Calculated properties

We ran rSCAN on Sb2Se2Te (space group R-3m) (+2% uniaxial strain along [11-20]) and found that its calculated minimum direct energy gap is 0.595 eV.
We ran HLE17 on B3Al4As6Sb (space group Imm2) and found that its calculated minimum direct energy gap is 0.640 eV.
When rubidium lithium molybdate (RbLiMoO4) (space group P63) is calculated with B1WC, the calculated minimum direct energy gap is 6.126 eV.
When NiAs-type barium oxide (space group P63/mmc) (at 12 gigapascals) is calculated with DD-PBE0, the calculated minimum direct energy gap is 4.095 eV. In the lab, BaO (NaCl type, Fm-3m) at ambient pressure shows a smallest direct gap of 3.98 eV (single crystal, 2 K, direct gap at X point).
We ran r2SCAN+D3(BJ) on C5H4N2O2 (space group P21/m) (-2% [010] uniaxial strain) and found that its calculated minimum direct energy gap is 3.102 eV.
When Bi2SrS4 (space group R-3m) is calculated with N12-SX, the calculated minimum direct energy gap is 1.935 eV.
When MoW3Te8 (space group Imm2) (+2% biaxial strain in the (010) plane, other dimensions held) is calculated with PBE0, the calculated minimum direct energy gap is 1.820 eV.
We ran DFT (r2SCAN) on YHBrI (space group P-3m1) and found that its calculated minimum direct energy gap is 3.719 eV.